DFT results

At the r2SCAN+rVV10 level, a metal-ferroelectric-metal stack of (001)-oriented P4mm KNbO3 and V(001) electrodes at zero bias (16 cation planes thick, ending in NbO2 below and KO above, bcc V strained to fit the film, abrupt single-domain model, polarized away from the top interface, reached by spontaneous reversal from the opposite polarity, planes counted from the interface that the polarization points away from) (remark: not checked against measurements; the electrode is strained by up to 5.8%) shows a LDOS at EF (cation plane 7) of 0.0021 per eV per cation, a LDOS at EF (cation plane 8) of 0.13 per eV per cation, a LDOS at EF (cation plane 9) of 0.0019 per eV per cation, a LDOS at EF (cation plane 10) of 0.12 per eV per cation, a LDOS at EF (cation plane 11) of 0.0019 per eV per cation and a LDOS at EF (cation plane 12) of 0.14 per eV per cation.